DFT results

[PBE0-D3(BJ)/SMD//B3LYP-D4] aqueous-phase Si–C bond cleavage by H2O in Si(OH)3-CH2SiH3 (SiC or SiCO cluster model), model with 3 extra explicit waters, reacting associatively in pure water (remark: this method missed its lab check): ΔG(separated reactants → reactant complex) at 25 °C = 8.1 kJ mol⁻¹, ΔG_IM relative to the sum of the isolated reactants (adduct intermediate, T = 25 °C) = 105.2 kJ mol⁻¹, relative Gibbs energy of TS2 at 25 °C (Si-C cleavage and 2 H transfers, separated reactants = 0) = 175.5 kJ mol⁻¹, free energy of the product complex with respect to the isolated reactants at 25 °C = -65.1 kJ mol⁻¹
[ωB97M-V/C-PCM//B3LYP-D4] Si(OSiH3)3-GeH3 + H2O2 reaction in water (Si–Ge bond oxidation, cluster model of SiGe under native oxide), stepwise oxidative pathway, 1 M etchant, 3 added explicit waters (remark: this method missed its lab check): ΔG(separated reactants → reactant complex) at 25 °C = 39.3 kJ mol⁻¹, ΔG_IM relative to the sum of the isolated reactants (adduct intermediate, T = 25 °C) = 100.0 kJ mol⁻¹, Gibbs energy of the second transition state relative to the separated reactants (Ge-O forms, Si-Ge breaks, O-O breaks and 2 H transfers, 25 °C) = 115.7 kJ/mol, free energy of the product complex with respect to the isolated reactants at 25 °C = -440.8 kJ mol⁻¹
[PBE0-D3(BJ)/SMD//B3LYP-D4] aqueous cleavage of the Sn-O bond of Sn(OH)3-OGa(OH)2(H2O) (a cluster model of an oxide of In, Ga, Zn or Sn, such as IGZO or ITO) by H3PO4, 3 additional explicit waters, etchant concentration 1 mol/L, via initial coordination of the entering group to the metal (remark: this method missed its lab check; includes the metal's uptake of water; the metal may hold too few waters; forms with a further bridge, which can be much lower, were left out): ΔG(separated reactants → reactant complex) at 25 °C = -41.0 kJ mol⁻¹, free energy of the Sn–O bond-forming transition state TS1 relative to the isolated reactants at 25 °C = -28.9 kJ mol⁻¹, Gibbs energy change at 25 °C from the separated reactants to the first intermediate (bond uncleaved, metal bearing a new group other than water) = -47.3 kJ mol⁻¹, Gibbs free energy of TS2 (2 H transfers) relative to the separated reactants at 25 °C = -47.8 kJ mol⁻¹, Gibbs free energy of the second intermediate (bond intact, new non-water ligand on the metal) relative to the separated reactants at 25 °C = -92.7 kJ mol⁻¹, TS3 free energy referenced to the free reactants (Sn-O bond making, 25 °C) = -69.0 kJ mol⁻¹
[PBE0-D3(BJ)/SMD//B3LYP-D4] aqueous cleavage of the Si-Si bond of Si(BH3⁻)(SiH3)(OH)-SiH3 (a cluster model of silicon with boron) by OH⁻, explicit solvation by 3 further H2O, 1 mol dm⁻³ etchant, by an associative mechanism (remark: this method missed its lab check; continuum solvation is poor at so high a charge): ΔG(separated reactants → reactant complex) at 25 °C = 8.3 kJ mol⁻¹, free energy of the Si–O bond-forming transition state TS1 relative to the isolated reactants at 25 °C = 80.9 kJ mol⁻¹, relative free energy ΔG of the adduct IM1 at 25 °C (separated reactants taken as zero) = 72.2 kJ mol⁻¹, ΔG(IM2) relative to isolated reactants (bond cleaved, new group on central atom, T = 25 °C) = 23.5 kJ mol⁻¹, ΔG(TS3, H transfer) vs. separated reactants at 25 °C = 26.6 kJ mol⁻¹, free energy of the product complex with respect to the isolated reactants at 25 °C = -51.7 kJ mol⁻¹
[LC-ωPBE-D3(BJ)/SMD//B3LYP-D4] aqueous H2O2 oxidation, with HCl participating, of the Si–Ge bond in a cluster mimicking SiGe (Si(GeH3)(OH)2-GeH3), stepwise oxidation mechanism, with 3 additional explicit waters, etchant as a preformed complex at 1 M (remark: this method missed its lab check): ΔG(separated reactants → reactant complex) at 25 °C = 9.4 kJ mol⁻¹, activation free energy ΔG‡ from the isolated reactants to TS1 at 25 °C (H transfer with formation of the Si-O bond) = 58.0 kJ mol⁻¹, ΔG_IM relative to the sum of the isolated reactants (adduct intermediate, T = 25 °C) = 52.9 kJ mol⁻¹, ΔG(isolated reactants → TS2) at 25 °C (Ge-O formation, Si-Ge and O-O cleavage and H transfer in TS2) = 109.9 kJ mol⁻¹, free energy of the product complex with respect to the isolated reactants at 25 °C = -465.4 kJ mol⁻¹
[LC-ωPBE-D3(BJ)/SMD//B3LYP-D4] cleavage of the Si–C bond in Si(CH2SiH3)2(OH)-CH2SiH3 (model cluster for SiC or SiCO) by aqueous OH⁻, explicit solvation by 3 further H2O, 1 mol dm⁻³ etchant, by an associative mechanism (remark: this method missed its lab check): ΔG(separated reactants → reactant complex) at 25 °C = 1.5 kJ mol⁻¹, free energy of the Si–O bond-forming transition state TS1 relative to the isolated reactants at 25 °C = 74.7 kJ mol⁻¹, ΔG_IM relative to the sum of the isolated reactants (adduct intermediate, T = 25 °C) = 54.8 kJ mol⁻¹, Gibbs energy of the Si–C cleavage/H-transfer transition state (TS2) at 25 °C measured from the reactants at infinite separation = 134.2 kJ mol⁻¹, free energy of the product complex with respect to the isolated reactants at 25 °C = -69.1 kJ mol⁻¹
[LC-ωPBE-D3(BJ)/SMD//B3LYP-D4] HBr-induced splitting of WO2(OH)-OWO2OH (WO3 model cluster) at its W–O bond under aqueous conditions, 3 additional explicit water molecules, 1 M preassociated etchant, incoming ligand binds to the metal first (remark: this method missed its lab check; includes the metal's uptake of water; the metal may hold too few waters; forms with a further bridge, which can be much lower, were left out): ΔG(separated reactants → reactant complex) at 25 °C = -20.4 kJ mol⁻¹, free energy of the W–Br bond-forming transition state TS1 relative to the isolated reactants at 25 °C = 27.1 kJ mol⁻¹, Gibbs energy with respect to the infinitely separated reactants of the intermediate with the bond intact and a new group other than water coordinated to the metal at 25 °C = -20.4 kJ mol⁻¹, G(TS2) − G(separated reactants) for the W–O bond-breaking step at 25 °C = 12.5 kJ mol⁻¹, free energy of the product complex with respect to the isolated reactants at 25 °C = -7.0 kJ mol⁻¹
[ωB97M-V/SMD//B3LYP-D4] the aqueous cleavage of the Si-Ge bond of Si(GeH3)(OH)2-GeH3 (a cluster model of SiGe) by H2F3⁻, 3 further explicit waters, etchant at 1 mol/L, associative path (remark: this method missed its lab check): ΔG(separated reactants → reactant complex) at 25 °C = 13.5 kJ mol⁻¹, activation free energy ΔG‡ from the isolated reactants to TS1 at 25 °C (H transfer with formation of the Si-F bond) = 43.7 kJ mol⁻¹, relative free energy ΔG of the adduct IM1 at 25 °C (separated reactants taken as zero) = 19.2 kJ mol⁻¹, Gibbs free energy of TS2 (2 H transfers) relative to the separated reactants at 25 °C = 37.0 kJ mol⁻¹, relative free energy at 25 °C of the adduct formed as the second intermediate, with the sum of the isolated reactants set to zero = 31.7 kJ mol⁻¹, ΔG(separated reactants → Si-Ge cleavage TS3) at 25 °C = 34.0 kJ mol⁻¹
[r2SCAN-D4/SMD//B3LYP-D4] aqueous Ge-H bond hydrolysis in GeH(GeH3)2-H (a Ge model cluster), direct pathway with no adduct intermediate, in pure water, 3 extra water molecules treated explicitly (remark: this method missed its lab check): ΔG(separated reactants → reactant complex) at 25 °C = 21.0 kJ mol⁻¹, ΔG_TS relative to the free reactants at 25 °C (Ge–O formed, Ge–H broken, 4 H transferred) = 167.4 kJ mol⁻¹, free energy of the product complex with respect to the isolated reactants at 25 °C = 17.5 kJ mol⁻¹
[r2SCAN-D4/SMD//B3LYP-D4] aqueous cleavage of the Si-Si bond of Si(SiH3)(PH2)(OH)-SiH3 (a cluster model of silicon with phosphorus) by HF, explicit solvation by 3 further H2O, 1 mol dm⁻³ etchant, by an associative mechanism (remark: this method missed its lab check): ΔG(separated reactants → reactant complex) at 25 °C = 20.2 kJ mol⁻¹, G(TS1) − ΣG(isolated reactants) at 25 °C (Si–F bond formation and 2 H transfers) = 53.0 kJ mol⁻¹, ΔG_IM relative to the sum of the isolated reactants (adduct intermediate, T = 25 °C) = 43.8 kJ mol⁻¹, G(TS2) − G(separated reactants) for Si–Si breaking with 2 H transfers at 25 °C = 93.5 kJ mol⁻¹, free energy of the product complex with respect to the isolated reactants at 25 °C = -82.9 kJ mol⁻¹
[PBE0-D3(BJ)/SMD//B3LYP-D4] cleavage of the Ge–Si bond by aqueous F⁻ in the GeH2(OH)-SiH3 cluster model of SiGe, explicit solvation by 3 further H2O, 1 mol dm⁻³ etchant, by an associative mechanism (remark: this method missed its lab check): ΔG(separated reactants → reactant complex) at 25 °C = 25.8 kJ mol⁻¹, relative free energy ΔG of the adduct IM1 at 25 °C (separated reactants taken as zero) = 48.1 kJ mol⁻¹, ΔG(IM2) relative to isolated reactants (bond cleaved, new group on central atom, T = 25 °C) = 128.7 kJ mol⁻¹, Gibbs free energy change ΔG from the free reactants to the 3rd intermediate (bond broken, central atom bearing a new group) at 25 °C = 132.5 kJ mol⁻¹, G(TS4) − G(separated reactants) for H transfer at 25 °C = 136.5 kJ mol⁻¹, free energy of the product complex with respect to the isolated reactants at 25 °C = 35.6 kJ mol⁻¹
[PBE0-D3(BJ)/SMD//B3LYP-D4] silicon oxidation by aqueous HOCl in the cluster approximation (Si-Si bond of Si(OH)3-SiH3), concerted oxidation with 3 additional explicit waters, etchant concentration 1 mol L⁻¹ (remark: this method missed its lab check): ΔG(separated reactants → reactant complex) at 25 °C = 16.7 kJ mol⁻¹, Gibbs energy of the transition state relative to the separated reactants (2 Si-O bonds form, Si-Si breaks, O-Cl breaks and 3 H transfers, 25 °C) = 71.1 kJ/mol, free energy of the product complex with respect to the isolated reactants at 25 °C = -455.0 kJ mol⁻¹